Task: estimate the r²SCAN result for tetragonal CCaNNi (P4/nmm).
Answer: modulus of the nickel nuclear quadrupole coupling e²Qq/h 6.26 MHz, max. NQR freq. (Ni) 3.13 MHz, EFG Vzz (C) -2.52 ×10²¹ V/m², quadrupole asymmetry parameter for carbon 0.00, EFG Vzz (N) 0.60 ×10²¹ V/m² and quadrupole asymmetry parameter for nitrogen 0.00

Q: What does r²SCAN give for triclinic Cu6F11O (P1)?
A: The EFG Vzz (O) is -16.6 ×10²¹ V/m², the quadrupole asymmetry parameter for oxygen is 0.68, the modulus of the oxygen nuclear quadrupole coupling e²Qq/h is 10.3 MHz and the max. NQR freq. (O) is 2.86 MHz.

Q: What does r²SCAN give for trigonal Cs3O8RbRu2 (P-3m1)?
A: The CBM effective mass is 18.00 m₀.

Q: What does r2SCAN+rVV10 give for monoclinic AsAu2Te (Cm)?
A: The shear modulus is 16.1 GPa, the Young's modulus E is 43.1 GPa, the Poisson coefficient is 0.34, the density ρ is 10.5 g/cm^3, the modulus of hydrostatic compression is 36.7 GPa and the universal anisotropy factor AU is 6.1.

Q: What does r²SCAN give for Sc3Pt3Zn2 (P63/mcm)?
A: The calculated VBM–CBM gap is 0.0 eV.

Q: What does r²SCAN give for cubic LiO6RhSr2 (Fm-3m)?
A: The μ_Rh is 1.22 μ_B and the μ_O is 0.37 μ_B.

Q: What does r²SCAN give for SrPtSn (Pnma)?
A: The dip position in the reflection spectrum is 510 nm and the reflectance at the dip is 39 %.

Task: estimate the HSE06 result for monoclinic AuEuGdTe3 (P21/m).
Answer: calculated VBM–CBM gap 0.4 eV